First-principles data

formula & symmetry & case & theory & remark & result \\
\hline
ScGa$_2$BP$_4$ & Pm & at 4 GPa & GLLB-SC & - & hole effective mass m$_h$* harmonically averaged over directions 0.649 m0 \\
TiSiO$_4$ & P2 & +1.5% biaxial strain in the (100) plane & PBEsol+U & doubtful & hole effective mass m$_h$* harmonically averaged over directions 2.563 m0 \\
Bi$_2$S$_3$ & - & two-dimensional structure, +1% biaxial strain in its plane & DFT-LDA & - & hole effective mass m$_h$* harmonically averaged over directions 0.871 m0; energy difference ΔE with respect to the unstrained lattice 1.272 meV per atom; mean normal membrane stress (tension positive) 0.947 N/m \\
ordered Ge$_{0.25}$Si$_{0.75}$O$_2$ & P3 & -1.5% biaxial strain in the (0001) plane & r2SCAN meta-GGA & - & hole effective mass m$_h$* harmonically averaged over directions 1.908 m0; energy difference ΔE with respect to the unstrained lattice 2.033 meV per atom; mean biaxial stress (tension positive) -1.032 GPa \\